formula & symmetry & system & method & D(E) averaged from about 0.2 eV below to about 0.2 eV above EF [states/eV per atom] & energy relative to the unstrained structure [meV/atom] & average in-plane normal stress (+ tensile, − compressive) [GPa] \\
\hline
TiNb2Ru4Al & R-3m & -1% biaxial strain in the (0001) plane & DFT-r2SCAN & 0.327 & 3.770 & -4.261 \\